Task: estimate the r²SCAN+D4 result for BiI2Cl in Immm.
Answer: calculated band-gap energy 1.82 eV

Q: What does DFT-HSE06 give for tetragonal Na₂LiPO₄ in I-4, tetragonal?
A: The calculated band-gap energy is 6.67 eV.